{"compound": "an isolated pair of neutral Rh and W atoms", "system": "lowest electronic state found, relative to the separate atoms", "method": "scalar-relativistic Hartree-Fock", "remark": "not checked against measurements", "interaction energy ΔE_int at 0.4 Å [eV]": 7538.2, "interaction energy ΔE_int at 0.45 Å [eV]": 5225.8, "interaction energy ΔE_int at 0.5 Å [eV]": 3679.6, "interaction energy ΔE_int at 0.6 Å [eV]": 1969.7, "interaction energy ΔE_int at 0.7 Å [eV]": 1124.5, "interaction energy ΔE_int at 0.8 Å [eV]": 655.0}
{"compound": "beryllium–rubidium neutral-atom pair in isolation", "system": "lowest electronic state found, relative to the separated-atom limit", "method": "scalar-relativistic LDA", "remark": "not checked against measurements", "interaction energy ΔE_int at 0.8 Å [eV]": 92.56, "interaction energy ΔE_int at 0.9 Å [eV]": 62.55, "interaction energy ΔE_int at 1 Å [eV]": 42.37, "interaction energy ΔE_int at 1.1 Å [eV]": 28.82, "interaction energy ΔE_int at 1.2 Å [eV]": 19.82, "interaction energy ΔE_int at 1.3 Å [eV]": 13.90}
{"compound": "beryllium–gold neutral-atom pair in isolation", "system": "lowest electronic state found, relative to the separated-atom limit", "method": "scalar-relativistic PBE0", "remark": "not checked against measurements", "interaction energy ΔE_int at 1 Å [eV]": 40.42, "interaction energy ΔE_int at 1.1 Å [eV]": 24.63, "interaction energy ΔE_int at 1.2 Å [eV]": 14.75, "interaction energy ΔE_int at 1.3 Å [eV]": 8.420, "interaction energy ΔE_int at 1.4 Å [eV]": 4.309, "interaction energy ΔE_int at 1.5 Å [eV]": 1.626}
{"compound": "boron–platinum neutral-atom pair in isolation", "system": "lowest electronic state found, relative to the separated-atom limit", "method": "scalar-relativistic Hartree-Fock", "remark": "not checked against measurements", "interaction energy ΔE_int at 0.2 Å [eV]": 6187.5, "interaction energy ΔE_int at 0.25 Å [eV]": 3798.4, "interaction energy ΔE_int at 0.3 Å [eV]": 2493.7, "interaction energy ΔE_int at 0.35 Å [eV]": 1692.5, "interaction energy ΔE_int at 0.4 Å [eV]": 1177.1, "interaction energy ΔE_int at 0.45 Å [eV]": 840.3}
{"compound": "an isolated pair of neutral Sc and Ag atoms", "system": "lowest electronic state found, relative to the separate atoms", "method": "scalar-relativistic Hartree-Fock", "remark": "not checked against measurements", "interaction energy ΔE_int at 0.25 Å [eV]": 10185.2, "interaction energy ΔE_int at 0.3 Å [eV]": 6741.0, "interaction energy ΔE_int at 0.35 Å [eV]": 4529.6, "interaction energy ΔE_int at 0.4 Å [eV]": 3174.3, "interaction energy ΔE_int at 0.45 Å [eV]": 2294.5, "interaction energy ΔE_int at 0.5 Å [eV]": 1700.5}
{"compound": "hydrogen–vanadium neutral-atom pair in isolation", "system": "lowest electronic state found, relative to the separated-atom limit", "method": "scalar-relativistic ωB97M-V", "remark": "not checked against measurements", "interaction energy ΔE_int at 0.25 Å [eV]": 380.2, "interaction energy ΔE_int at 0.3 Å [eV]": 258.4, "interaction energy ΔE_int at 0.35 Å [eV]": 179.2, "interaction energy ΔE_int at 0.4 Å [eV]": 126.5, "interaction energy ΔE_int at 0.45 Å [eV]": 90.91, "interaction energy ΔE_int at 0.5 Å [eV]": 66.37}
{"compound": "hydrogen–zirconium neutral-atom pair in isolation", "system": "lowest electronic state found, relative to the separated-atom limit", "method": "scalar-relativistic ωB97M-V", "remark": "not checked against measurements", "interaction energy ΔE_int at 0.05 Å [eV]": 7663.7, "interaction energy ΔE_int at 0.07 Å [eV]": 4800.5, "interaction energy ΔE_int at 0.1 Å [eV]": 2816.1, "interaction energy ΔE_int at 0.125 Å [eV]": 1958.9, "interaction energy ΔE_int at 0.15 Å [eV]": 1423.2, "interaction energy ΔE_int at 0.2 Å [eV]": 825.4}
{"compound": "calcium–tellurium neutral-atom pair in isolation", "system": "lowest electronic state found, relative to the separated-atom limit", "method": "scalar-relativistic Hartree-Fock", "remark": "not checked against measurements", "interaction energy ΔE_int at 1.2 Å [eV]": 89.53, "interaction energy ΔE_int at 1.3 Å [eV]": 62.34, "interaction energy ΔE_int at 1.4 Å [eV]": 44.06, "interaction energy ΔE_int at 1.5 Å [eV]": 31.23, "interaction energy ΔE_int at 1.6 Å [eV]": 22.36, "interaction energy ΔE_int at 1.8 Å [eV]": 11.10}
{"compound": "fluorine–gold neutral-atom pair in isolation", "system": "lowest electronic state found, relative to the separated-atom limit", "method": "scalar-relativistic Hartree-Fock", "remark": "not checked against measurements", "interaction energy ΔE_int at 0.25 Å [eV]": 6851.2, "interaction energy ΔE_int at 0.3 Å [eV]": 4400.7, "interaction energy ΔE_int at 0.35 Å [eV]": 2946.3, "interaction energy ΔE_int at 0.4 Å [eV]": 2053.9, "interaction energy ΔE_int at 0.45 Å [eV]": 1473.5, "interaction energy ΔE_int at 0.5 Å [eV]": 1073.5}
{"compound": "homonuclear pair of neutral xenon atoms in isolation", "system": "lowest electronic state found, relative to the separated-atom limit", "method": "scalar-relativistic Hartree-Fock", "remark": "the same calculation in r2SCAN missed its lab check on noble gases' repulsion below 80 eV", "interaction energy ΔE_int at 0.35 Å [eV]": 10381.2, "interaction energy ΔE_int at 0.4 Å [eV]": 7259.1, "interaction energy ΔE_int at 0.45 Å [eV]": 5215.2, "interaction energy ΔE_int at 0.5 Å [eV]": 3842.2, "interaction energy ΔE_int at 0.6 Å [eV]": 2143.1, "interaction energy ΔE_int at 0.7 Å [eV]": 1308.3}
{"compound": "an isolated pair of neutral Sc and Re atoms", "system": "lowest electronic state found, relative to the separate atoms", "method": "scalar-relativistic PBE0", "remark": "not checked against measurements; lacks spin-orbit coupling, which matters here", "interaction energy ΔE_int at 1 Å [eV]": 130.7, "interaction energy ΔE_int at 1.1 Å [eV]": 78.93, "interaction energy ΔE_int at 1.2 Å [eV]": 47.23, "interaction energy ΔE_int at 1.3 Å [eV]": 27.45, "interaction energy ΔE_int at 1.4 Å [eV]": 15.22, "interaction energy ΔE_int at 1.5 Å [eV]": 7.952}
{"compound": "an isolated pair of neutral Si and Tc atoms", "system": "lowest electronic state found, relative to the separate atoms", "method": "scalar-relativistic PBE0", "remark": "not checked against measurements", "interaction energy ΔE_int at 0.2 Å [eV]": 10926.3, "interaction energy ΔE_int at 0.25 Å [eV]": 6691.0, "interaction energy ΔE_int at 0.3 Å [eV]": 4377.4, "interaction energy ΔE_int at 0.35 Å [eV]": 3034.8, "interaction energy ΔE_int at 0.4 Å [eV]": 2182.3, "interaction energy ΔE_int at 0.45 Å [eV]": 1567.5}